Simulation summary

gaseous Co(acac)2, acac: acetylacetonato by ωB97M-V//PBE0-D3(BJ) → energy of the doublet relative to the quartet 42.2 kJ/mol
gaseous Co(iPr-amd)2, iPr-amd: N,N'-diisopropylacetamidinate by ωB97M-V//PBE0-D3(BJ) → energy of the doublet relative to the quartet 59.7 kJ/mol